At the WC level, NiCu5Al4 (010) in Cm (6.1 Å thick film) (remark: doubtful: it includes the strain energy of another functional's geometry) shows a γ_surf of 1.76 J/m^2.